| Formula | Symmetry | System | Functional | Remark | Result |
|---|---|---|---|---|---|
| monoclinic ordered CuAlSe₀.₅S₁.₅ | C2 | Al monovacancy (V_Al) | HSE06 | further charges may be stable | ε(1-/0) − Ev 0.41 eV; Ec − ε(1-/0) 2.44 eV; ε(2-/1-) − Ev 1.03 eV; Ec − ε(2-/1-) 1.82 eV; ε(3-/2-) − Ev 1.57 eV; Ec − ε(3-/2-) 1.28 eV |
| Sr3AlO4F | I4/mcm | (101) surface, ending in half a plane of O2F over Sr, O, SrAl, O, Sr, O2F and Sr, from the bulk band edges | r2SCAN | - | ionization energy 5.27 eV |
| Ba4SeS3 | Cmmm | La on Ba's site, site 4g at 0.24 0 0 | HSE06 | further charges may be stable | ε(0/1+) − Ev 2.96 eV; Ec − ε(0/1+) 0.04 eV |
| tetragonal AgCuCdSiSe₄ | I4̄ | substitutional Pm impurity at the Cd site (Pm_Cd) | HSE06 | 4f levels left out | ε(0/1+) − Ev 1.36 eV; Ec − ε(0/1+) 0.01 eV |
| 3R-MoTe2 | R3m | O on Te's site, site 3a at 0 0 0.25, in the growth that favours it most | r2SCAN+rVV10 with HSE06 band edges | - | defect formation energy ΔHD,q (q = 0, EF = EV) 1.04 eV; defect formation energy ΔHD,q (q = -1, EF = EV) 2.29 eV |
| tetragonal BaPt₂S₃ | P4₁2₁2 | - | r2SCAN | - | E_above_hull 0.0 meV atom⁻¹; cohesive energy 4.88 eV atom⁻¹; ρ 7.20 g/cm³; E_form (SOC) -1.155 eV atom⁻¹ |
| tetragonal Ag₂MgSnS₄ | P4̄2m | substitutional Al impurity at the Sn site (Al_Sn), growth conditions most conducive to defect formation | r2SCAN with HSE06 band edges | - | formation energy for EF in the middle of the band gap 0.47 eV |
| Ru | - | Zr as a dilute alloying solute | r2SCAN | it replaces Ru | heat of solution ΔH_sol from the pure element -0.25 eV; solution energy referenced to the solute chemical potential at saturation 1.19 eV; solute misfit volume 6.9 Å³ per solute atom; vacancy–solute binding energy at the most strongly binding neighbor site 0.50 eV |
| β-SnB₄O₇ | - | H interstitial (Hᵢ), growth conditions most conducive to defect formation | r2SCAN with HSE06 band edges | - | formation energy for EF in the middle of the band gap 1.63 eV |
| MgSe₀.₇₅Te₀.₂₅ | P6₃mc | random solid solution | r2SCAN+rVV10 | - | ΔE_mix 12.4 meV atom⁻¹; interaction parameter Ω 0.132 eV per shared site; ρ 3.46 g/cm³; volume in excess of the Vegard's law prediction -0.2 % |
| monoclinic YCo₃O₆ | C2/m | (131) surface, terminated by 3 O over YCo₃ | r2SCAN+U | - | surface energy σ 1.49 J/m2 |
| cubic perovskite SrZrO₃ | - | (100) surface, terminated by SrO over ZrO₂, from the bulk band edges | r2SCAN | - | CBM depth below vacuum 0.88 eV |
| λ-PrBO₃ | - | Pr monovacancy (V_Pr) | r2SCAN with HSE06 band edges | further charges may be stable | E_ZPL (electron capture, initial charge -2) 4.25 eV; lattice reorganization energy λ (e⁻ capture, initial q = -2) 1.44 eV; average phonon energy ⟨ħω⟩ for electron trapping at a defect of charge -2 78 meV; lower limit on the Huang–Rhys factor for electron capture by a center of charge -2 18.4; configuration-coordinate crossing-point barrier for electron capture by the -2 charge state 1.37 eV; PL peak position for radiative electron capture by the -2 charge state 2.81 eV |
| rhombohedral ZnInGaO₄ | R3m | substitutional Au impurity at the In site (Au_In), growth conditions most conducive to defect formation | r2SCAN with HSE06 band edges | - | formation energy for EF in the middle of the band gap 2.21 eV |
| alpha-Al2O3 | R-3c | C on Al's site next to Y on Al's site | HSE06 | - | E_bind (EF = Ev + Eg/2, energy released on pairing) 0.51 eV; E_bind (neutral defects, energy released on pairing) 0.58 eV |
| hexagonal YCuIn | P6̄2m | (101̄0) surface, terminated by half a plane of YCuIn over In | r2SCAN | - | workfunction 3.91 eV |
| monoclinic BeSiAsP | Cc | (110) surface, terminated by half a plane of As over Be, from the bulk band edges | r2SCAN | - | ionization energy 5.09 eV |
| monoclinic Ba₅SnTe₆ | C2/m | H interstitial (Hᵢ), growth conditions most conducive to defect formation | r2SCAN+rVV10 with HSE06 band edges | - | defect formation energy ΔHD,q (q = +1, EF = EV) 0.52 eV; defect formation energy ΔHD,q (q = -1, EF = EV) 2.75 eV |
| Y3MgZn4 | R-3m | (0001) surface, ending in Zn over Y | r2SCAN | - | workfunction 3.82 eV |
| cubic Mg₃SbN | Pm3̄m | (100) surface, terminated by half a plane of MgSb over Mg₂N | r2SCAN | - | computed Eg(surface) 0.81 eV |
| orthorhombic Ca₃C₃Cl₂ | Cmcm | (130) surface, terminated by Cl over Ca, from the bulk band edges | r2SCAN | - | ionization energy 3.51 eV |
| tetragonal Ga₂TeS₂ | I4₁md | (110) surface, terminated by Ga over half a plane of S and Te, from the bulk band edges | r2SCAN+rVV10 | - | CBM depth below vacuum 3.38 eV |
| tetragonal ordered Sr₀.₅Ca₀.₅O | I4₁/amd | substitutional F impurity at the O site (F_O) | HSE06 | further charges may be stable | ε(0/1+) − Ev 5.00 eV; Ec − ε(0/1+) 0.02 eV |
| triclinic CaSn₂F₆ | P1̄ | substitutional In impurity at the Sn site (In_Sn), Wyck. 2i, x/a = 0.49, y/b = 0.24, z/c = 0.13 | DD-RSH-CAM | - | ε(0/1+) − Ev 2.54 eV; Ec − ε(0/1+) 3.12 eV; ε(1-/0) − Ev 2.76 eV; Ec − ε(1-/0) 2.90 eV |